Within PET-MAD-S 1.6+D3(BJ) (machine-learned potential), InGa2Sb3 (C222) is found to have a ΘD (elastic) of 224.9 K.
trigonal ZnBaOTe (P3m1) was studied in PBEsol, where its ΘD (elastic) equals 211.5 K.
GaMoO4F (P4/nmm) was studied in PBEsol, where its ΘD (elastic) equals 455.0 K.
Within PET-OMAD-S (machine-learned potential), CSi11 (Pmm2) is found to have a ΘD (elastic) of 604.8 K.
Mg2CdZn2O5 (I-4m2) was studied in PBEsol, where its ΘD (elastic) equals 386.9 K.
Within PBEsol, monoclinic ordered Bi2S2.5Te0.5 (C2/m) is found to have a ΘD (elastic) of 160.3 K and a hole eff. mass (directional harmonic avg.) of 0.273 m_e.
TiWSi2O8 (Imm2) was studied in PBEsol (remark: doubtful), where its ΘD (elastic) equals 684.5 K.
trigonal GaIn2N2As (P3m1) was studied in PBEsol, where its ΘD (elastic) equals 317.6 K.
monoclinic PbGe2Te3 (Cm) was studied in PBEsol, where its ΘD (elastic) equals 178.6 K.
Within PBEsol, rhombohedral OsLaH6 (R-3m) is found to have a ΘD (elastic) of 226.9 K.
orthorhombic W2Zr2C3 (Imm2) was studied in PBEsol, where its ΘD (elastic) equals 528.9 K.
Within GFN1-xTB (tight binding), monoclinic Ga5NPAs3 (Cm) is found to have a ΘD (elastic) of 319.8 K.
orthorhombic Ta2CSi (Pmc2_1) was studied in PBEsol, where its ΘD (elastic) equals 363.8 K.
rhombohedral SrCO3 (R3m) was studied in PBEsol+D3(BJ), where its ΘD (elastic) equals 414.8 K.
CsZnAs (P-6m2) was studied in PBEsol, where its ΘD (elastic) equals 219.6 K.
Within PBEsol, orthorhombic SnSi11 (Pmm2) is found to have a ΘD (elastic) of 527.0 K.
Within HSE06, MoPd3 (I4/mmm) is found to have a ΘD (elastic) of 389.8 K.
orthorhombic ordered In0.75Ga0.25Sb0.25As0.75 (Amm2) was studied in LDA, where its ΘD (elastic) equals 248.2 K.
Within PBEsol, rhombohedral ZnGa2In (R-3m) is found to have a ΘD (elastic) of 175.1 K.
Ca2CdS3 (Immm) was studied in PBEsol, where its ΘD (elastic) equals 251.9 K.
cubic Pd2YLa (Fm-3m) was studied in PBEsol, where its ΘD (elastic) equals 197.3 K.
orthorhombic ordered GaP0.25As0.25Sb0.5 (Amm2) was studied in PBEsol, where its ΘD (elastic) equals 296.8 K.
Within PBEsol, YAlCO (P63mc) is found to have a ΘD (elastic) of 666.8 K.
Within PBEsol, triclinic LaInNa2IBr5 (P1) is found to have a ΘD (elastic) of 108.3 K.